First-principles data

GaIn4BP3As3 (Cm, no. 8) by r2SCAN => enthalpy of formation -0.3 eV atom⁻¹